According to HSE06, Ni₂CuGa in P4/mmm, no. 123 (shear strain of +6.75% between the [110] and [001] directions) has a calculated E_g of 0.00 eV.
At the DD-r2SCANH level, GdCuO₂ in P6₃/mmc, no. 194 (-1% isotropic strain within the (0001) plane) shows a highest spin moment of any atom of 6.944 Bohr magnetons.